Calculated properties

Sc$_3$Pt$_2$ (10$\bar{1}$0) surface (P$\bar{3}$m1), 3.9 Å film | r²SCAN | vacuum work function: 3.44 eV
InAl$_2$P$_3$ (P3m1), neutral vacancy on the Al sublattice (site 1 of 4), 48-atom cell, from the pure elements | r2SCAN+D3(BJ) | E$_{form}$: 5.12 eV
Zr$_3$CuAl$_3$Si$_2$ (P31m), Zn-for-Al substitution, 1 in 9 | HSEsol | density of electronic states g(E) within roughly 0.4 eV on either side of the Fermi level: 0.303 states/eV per atom
Fr$_4$OCl$_2$ (100) surface (I4/mmm), 14.5 Å film | HSE | calculated bandgap energy: 1.32 eV
Ti$_7$Bi (I4/mmm), Nb-for-Ti substitution (next to 4 Bi and 8 Ti), 1 in 28 | r²SCAN | a-axis lattice constant: 4.088 Å | cell parameter along the c axis: 17.38 Å | average nearest-neighbor distance at the 12-coordinate dopant site: 3.028 Å | ΔV/V (per-atom volumes): 0.119 %
ScTaGa (P4/nmm), Sn-for-Ga substitution, 1 in 8 | HSE | substitution energy: -0.01 eV
MoMn$_2$Al, (110)-oriented film, about 8 Å thick, with Ga for the outermost Al | DFT-LDA | density of electronic states g(E) within roughly 0.2 eV on either side of the Fermi level: 0.868 states/eV per atom | spin polarization around the Fermi energy: -31.48 % | largest atomic spin magnetic moment: 1.750 μB
NbPt$_3$Al$_2$ (P4/mmm) | PBEsol+DMFT | largest persistent d-electron local moment in the paramagnet: 0.102 μB | highest instantaneous on-site magnetic moment of the d electrons: 1.737 μB | ratio of the quasiparticle effective mass to the band mass: 1.054
Sc$_6$RuP$_2$ (10$\bar{1}$0) surface (P$\bar{6}$2m), 18.5 Å film | r2SCAN+rVV10+SOC | density of electronic states g(E) within roughly 0.2 eV on either side of the Fermi level: 0.964 states/eV per atom
Ga$_2$AlPAs$_2$ (P3m1), neutral vacancy on the As sublattice (site 3 of 4), 48-atom cell | GGA-PBEsol (remark: doubtful: the moment doesn't fit the electron count, so bands are partly filled on this k-mesh) | total spin magnetic moment of the cell: 0.778 μB | largest atomic spin magnetic moment: 0.071 μB
stannite Cu2HgGeS4 (I-42m), Br substituting for S, 1 in 16 | r²SCAN | a-axis lattice constant: 5.524 Å | cell parameter along the c axis: 10.69 Å | average nearest-neighbor distance at the 4-coordinate dopant site: 2.699 Å | ΔV/V (per-atom volumes): 2.498 %
MgScInS$_4$ (Imma), Se-for-S substitution (next to 1 In, 2 Mg and 1 Sc), 1 in 16 | r²SCAN | substitution energy: 0.43 eV
LiBa$_3$Ta$_2$O$_9$ (P$\bar{3}$m1), Zr-for-Ta substitution, 1 in 6 | GGA-PBEsol | density of electronic states g(E) within roughly 0.4 eV on either side of the Fermi level: 0.700 states/eV per atom
NbW2MoS8 (Pmm2), Ta substituting for W (site 2 of 2), 1 in 4 | GGA-PBEsol | density of electronic states g(E) within roughly 0.4 eV on either side of the Fermi level: 0.422 states/eV per atom
ordered In$_{0.25}$Ga$_{0.75}$P (Amm2) | r2SCAN+rVV10 | calculated largest E$_g$ near the Fermi energy: 1.498 eV | calculated electronic gap between occupied and empty levels: 1.498 eV
Li$_2$AuGe (F$\bar{4}$3m), neutral Au-on-Li antisite (next to 4 Ge and 4 Li), 32-atom cell, from the pure elements | GGA-PBEsol | E$_{form}$: 0.97 eV
YAg$_7$Al$_5$ (C2), neutral vacancy on the Ag sublattice (next to 5 Ag, 5 Al and 2 Y), 26-atom cell | GGA-PBEsol | density of electronic states g(E) within roughly 0.4 eV on either side of the Fermi level: 0.330 states/eV per atom
CsK$_2$Au$_3$Sb$_2$ (R$\bar{3}$m), Ba-for-Cs substitution, 1 in 4 | HSE (remark: doubtful: it includes the strain energy of another functional's geometry) | substitution energy: 0.15 eV
AuTlS2 (P4/mbm), (100) surface, 3.7 Å film | HISS+SOC | calculated minimum direct energy gap: 1.882 eV
Ti$_4$NbCN$_4$ (I4/mmm) | GGA-PBEsol | calculated bandgap energy: 0.00 eV
La$_2$InGe (Amm2) | GGA-PBEsol | S-wave velocity of the polycrystalline material: 2.014 km/s | elastic Debye temperature θ$_D$: 218.7 K
Cs2HgSnTe4 (I-42m), Au substituting for Hg, 1 in 4 | DD-r2SCANH | total spin magnetic moment of the cell: 1 μB | largest atomic spin magnetic moment: 0.171 μB
Ag$_2$Al (100) surface (P4/nmm), 7.1 Å film | r2SCAN+SOC (remark: doubtful) | density of electronic states g(E) within roughly 0.2 eV on either side of the Fermi level: 0.398 states/eV per atom
Au3Ag3Al2 (P-62m) | GGA-PBEsol | calculated bandgap energy: 0.00 eV
ScCuIn (P31m), neutral vacancy on the Cu sublattice (next to 6 In and 3 Sc), 27-atom cell, from the pure elements | PET-MAD-S 1.6 (machine-learned potential) | E$_{form}$: 0.15 eV
BaRhIrSn$_2$ (I$\bar{4}$m2), Cs-for-Ba substitution, 1 in 5 | r2SCAN+D3(BJ)-ATM | substitution energy: 2.13 eV
ordered In$_{0.5}$Al$_{0.5}$BP$_2$ (Pmm2), neutral Al-on-P antisite (site 2 of 3), 32-atom cell, from the pure elements | GGA-PBEsol | E$_{form}$: 1.13 eV
MgPd2As, (001) film, about 8 Å thick (on the ordered crystal's own axes), with In for the outermost Mg | GGA-PBEsol | vacuum work function: 4.66 eV
La3Bi2S (P-3m1), (11-20) surface, 8.9 Å film | GGA-PBEsol | vacuum work function: 3.38 eV
Ag$_7$Al (C2/m), neutral vacancy on the Ag sublattice (next to 10 Ag and 2 Al), 32-atom cell, Ag-rich | HSE (remark: doubtful: it includes the strain energy of another functional's geometry) | E$_{form}$: 0.72 eV
Fe$_2$Pt (Fd$\bar{3}$m), Ir-for-Pt substitution, 1 in 8 | rMS-RPBEl | density of electronic states g(E) within roughly 0.4 eV on either side of the Fermi level: 0.644 states/eV per atom | spin polarization around the Fermi energy: -16.40 % | largest atomic spin magnetic moment: 2.760 μB
Zr$_2$N (10$\bar{1}$0) surface (P$\bar{3}$m1), 14.1 Å film | HSE | vacuum work function: 3.05 eV